| compound | system | functional | result |
|---|---|---|---|
| Al,Gd-codoped t-ZrO2 (P42/nmc) with 6.25% Al and 6.25% Gd on the cation sublattice and 3.12% of O sites vacant for charge compensation | relaxed lattice parameters and positions (zero stress), one Zr28Al2Gd2O62 SQS, no configurational averaging | r2SCAN+rVV10 | effective number of nearest neighbors of Al 4.0; mean interatomic distance from Al to its bonded neighbors 1.836 Å; effective number of nearest neighbors of Zr 6.7; mean interatomic distance from Zr to its bonded neighbors 2.150 Å; effective number of nearest neighbors of Gd 7.8; mean interatomic distance from Gd to its bonded neighbors 2.363 Å |
| zinc blende Al0.67Sc0.33N with Ti on 2.08% of the cation sites and C on 2.08% of the anion sites | stress-free, one quasi-random Al31Sc16TiCN47 cell | r2SCAN+rVV10 | effective number of nearest neighbors of Al 4.0; mean interatomic distance from Al to its bonded neighbors 1.914 Å; effective number of nearest neighbors of Sc 4.0; mean interatomic distance from Sc to its bonded neighbors 2.075 Å; effective number of nearest neighbors of Ti 4.0; mean interatomic distance from Ti to its bonded neighbors 1.946 Å |
| zinc blende AlN co-doped with 4.17% Li and 8.33% Ti on the cation sites | relaxed lattice parameters and positions (zero stress), one Al42Ti4Li2N48 SQS, no configurational averaging | r2SCAN+rVV10 | effective number of nearest neighbors of Al 3.9; mean interatomic distance from Al to its bonded neighbors 1.890 Å; effective number of nearest neighbors of Li 3.9; mean interatomic distance from Li to its bonded neighbors 2.039 Å; effective number of nearest neighbors of Ti 3.9; mean interatomic distance from Ti to its bonded neighbors 1.915 Å |
| FE o-phase HfO2 (Pca2_1) containing clusters of adjacent substitutional Al atoms (12.5% of cations) and compensating O vacancies (3.12% of O sites) | variable-cell relaxation to zero stress, Hf28Al4O62 supercell | r2SCAN+rVV10 | effective number of nearest neighbors of Al 4.9; mean interatomic distance from Al to its bonded neighbors 1.876 Å; effective number of nearest neighbors of Hf 6.5; mean interatomic distance from Hf to its bonded neighbors 2.119 Å; effective number of nearest neighbors of O 3.2; mean interatomic distance from O to its bonded neighbors 2.082 Å |
| zinc-blende-type Ga0.75Sc0.25N alloyed with Al at a cation fraction of 33.3% | relaxed lattice parameters and positions (zero stress), one Ga20Al16Sc12N48 SQS, no configurational averaging | r2SCAN+rVV10 | effective number of nearest neighbors of Al 4.0; mean interatomic distance from Al to its bonded neighbors 1.904 Å; effective number of nearest neighbors of Sc 4.0; mean interatomic distance from Sc to its bonded neighbors 2.068 Å; effective number of nearest neighbors of Ga 4.0; mean interatomic distance from Ga to its bonded neighbors 1.960 Å |
| 6.25 cat.% Al-doped monoclinic (P21/c) HfO2 with charge-compensating vacancies on 1.56% of the oxygen sites and the dopants filling consecutive cation planes perpendicular to the c axis of the polar phase | variable-cell relaxation to zero stress, Hf30Al2O63 supercell | r2SCAN+rVV10 | effective number of nearest neighbors of Al 4.4; mean interatomic distance from Al to its bonded neighbors 1.891 Å; effective number of nearest neighbors of Hf 6.6; mean interatomic distance from Hf to its bonded neighbors 2.120 Å; effective number of nearest neighbors of O 3.3; mean interatomic distance from O to its bonded neighbors 2.106 Å |
| AlN held in the flat h-BN-type structure with 25% cation substitution by indium arranged as complete [0001] columns | variable-cell relaxation to zero stress, Al36In12N48 supercell | r2SCAN+rVV10 | effective number of nearest neighbors of Al 4.1; mean interatomic distance from Al to its bonded neighbors 1.950 Å; effective number of nearest neighbors of In 4.9; mean interatomic distance from In to its bonded neighbors 2.153 Å; effective number of nearest neighbors of N 4.1; mean interatomic distance from N to its bonded neighbors 1.990 Å |
| Ca/Ta co-doped rocksalt AlN with 4.17% Ca and 2.08% Ta on the cation sites | relaxed lattice parameters and positions (zero stress), one Al45Ca2TaN48 SQS, no configurational averaging | r2SCAN+rVV10 | effective number of nearest neighbors of Al 5.9; mean interatomic distance from Al to its bonded neighbors 2.030 Å; effective number of nearest neighbors of Ta 6.0; mean interatomic distance from Ta to its bonded neighbors 2.063 Å; effective number of nearest neighbors of Ca 6.0; mean interatomic distance from Ca to its bonded neighbors 2.216 Å |